First-principles data

r2SCAN meta-GGA gives the Mg-Rh-Ga compound MgRh3Ga2 (space group P-3m1, No. 164) a bulk modulus of 186 GPa.

HSE06 hybrid DFT predicts that Ca2IrO4 (calcium iridium oxide) (space group P-62m, No. 189) has a maximum absolute site-projected moment within Ir spheres of 0.51 Bohr magnetons.

r2SCAN+rVV10 predicts that RbAgCdS2 (rubidium silver cadmium sulfide) (space group Cmme, No. 67) has an effective mass of holes in the b direction of 0.56 m_0, an a-axis hole effective mass of 1.2 m_0 and a m_h* (∥ c) of 2.6 m_0.

r2SCAN meta-GGA predicts that the Zn-In-Bi compound ZnIn8Bi2 (space group Immm, No. 71) has a bulk modulus of 39 GPa.